Computed values

CsLa2Au3Ge3 in P-6m2, (0001) surface by DFT (PBE) -> surface energy σ 0.3 J/m^2
SrB4N4Te in P21/m, (001) surface by r2SCAN+rVV10 -> surface energy σ 0.1 J/m^2
AlBi₂CoO₆ in R3 by r2SCAN+U -> crystallographic density D_x 9.01 g/cm³, energy above the lowest-energy combination of other phases 89 meV/atom
corundum (Al₂O₃) by DFT (r2SCAN) -> crystallographic density D_x 3.99 g/cm³, energy above the lowest-energy combination of other phases -314 meV/atom, cohesive energy 6.45 eV per atom; vs expt.: density 3.98 g/cm³ (ceramic, sintered), cohesive energy 3052 kJ/mol (α, 0 K, from formation enthalpies)